Calculated properties

Calculations on interstitial C near SiO2 on the (0001) and (000-1) faces of 4H-SiC (6.1 Å into the 4H-SiC from interface 2, the C face, (000-1), of 4H-SiC against SiO2, bonded to 1 C + 2 Si at charge +2, bonded to 4 Si at charge -2) with HISS (remark: one site in one model; the same calculation in HSE06 missed its lab check) yield a +1/0 CTL referenced to the 4H-SiC VBM of 1.70 eV.